DFT results

Q: What does DD-RSH-CAM give for ordered In₀.₇₅Ga₀.₂₅S (Pm)?
A: The calculated widest gap in the density of states around E_F is 2.909 eV and the calculated highest occupied to lowest unoccupied eigenvalue gap is 2.909 eV.

Q: What does N12 give for a (101̄0) slab of YNi₂CuGa₄ intermetallic (R3̄m) (film thickness 5.8 Å) (remark: doubtful: the cells may differ in a second way, such as a distortion that only some of them made, so their differences needn't come from the stated change)?
A: The electron work function is 3.73 eV.

Task: estimate the r2SCAN+rVV10 result for a neutral O vacancy (site 1 of 4) in σ-Ni2P2O7 (P21/c) (44-atom cell, from the pure elements) (remark: not the ground state; doubtful: it includes the strain energy of another functional's geometry).
Answer: ΔE_f 4.14 eV

Q: What does DFT-PBEsol give for a (001) slab of YRu₄Sn₆ intermetallic (I4̄2m) (film thickness 4.9 Å)?
A: The γ_surf is 1.58 J m⁻².